Computed values

Compound & Space group & Method & Mixing energy relative to AgZn2BO4 and AgZn2GaO4 in the I-42m structure [meV per atom] \\
\hline
orthorhombic Ag3B2GaO12Zn6 & #23 & PBEsol & 8.146 \\